Computed values

Calculations on SiH2(NMe2)2 adsorbed on Si0.5Ge0.5(100)-(2×1), with one H on each dimer atom (coverage 0.82 × 10¹⁴ cm⁻², molecular state) with r2SCAN+rVV10 (remark: not checked against measurements; one random arrangement of the alloy) yield an electronic adsorption energy ΔE<sub>ads</sub>, exothermic negative of -0.51 eV.

Calculations on cubic Hf<sub>2</sub>Rh in Fd-3m (r²SCAN geometry) with r2SCAN + SOC + Boltzmann transport with a constant mean free path (remark: the same calculation in r2SCAN missed its lab check; the mean Hall coefficient's sign depends on the scattering that is assumed; may not be converged) yield an apparent carrier concentration from the magnitude of the mean Hall coefficient at 295 K of 4.72 ×10²² cm⁻³ and a carrier Hall mobility normalised to a mean free path of 1 nm at 295 K of 0.549 cm²/Vs.

With ωB97M-V//ωB97X-D3(BJ), we obtain for the gas-phase dissociative ionization e⁻ + NiH2 → NiH + H⁺ + 2 e⁻ (remark: not checked against measurements; a ground state's spin is unsure) a thermochemical threshold E<sub>th</sub>(0 K) of 15.41 eV.

Calculations on the process e⁻ + Ta(OH)<sub>4</sub> → Ta(OH)<sub>3</sub>⁻ + OH (DEA, gas phase) with B2GP-PLYP-D3(BJ)//ωB97X-D3(BJ) (remark: not checked against measurements; spin-contaminated) yield a thermochemical threshold E<sub>th</sub>(0 K) of 4.51 eV.